Simulation summary

An O atom (bonded to 1 Ga and 2 Zn; 3.13 Å from the defect) at an O vacancy (charge 0; the missing O was bonded to 1 In, 1 Ga and 1 Zn; nearest metals In at 1.4 Å, Ga at 1.4 Å, Zn at 2.6 Å, Zn at 3.4 Å and Zn at 3.5 Å) in low-density a-InGaZnO4 model with ρ = 5.24 g·cm⁻³ was studied in DFT-r2SCAN (remark: not checked against measurements; a learned potential made the glass; with the core hole its sign may differ), where its initial-state oxygen 1s core-electron binding energy minus its mean value in the film without defects equals -0.08 eV and its initial-state O 1s core-level shift (CLS) from the same atom's binding energy in the pristine structure equals 0.30 eV.